## Cu(111) (clean surface), surface Cu atom (bonded to 9 Cu, and to Al of the adsorbate; 0.1 Å below the adsorbate-free surface's top heavy atom) beside intact adsorbed AlMeCl2, surface coverage 1.14 nm⁻²
r2SCAN on r2SCAN+rVV10 geometries results
Bader charge of Cu (ground state): -0.41 e
Bader charge of Cu (with the core hole, counting its charge): 0.06 e